Crystal & System & Method & Remark & Interlayer relaxation between cation layers 1 and 2 relative to the bulk (numbered from the surface, averaged over both faces) [%] & Interlayer relaxation between cation layers 2 and 3 relative to the bulk (numbered from the surface, averaged over both faces) [%] \\
\hline
vacuum-separated HfO₂ (001) slab containing 5 cation planes and constructed from the nonpolar orthorhombic structure (space group Pbcn) & pristine surface, indexed using lattice parameters 4.9, 5.7 and 5.2 Å & r2SCAN+rVV10 & this method missed its lab check & -1.3 & 0.5 \\
unsupported (111) nanosheet comprising 5 cationic layers of m-ZrO₂ (P21/c) & under -3% biaxial strain, clean surfaces & r2SCAN+rVV10 & this method missed its lab check & 0.6 & 0.6 \\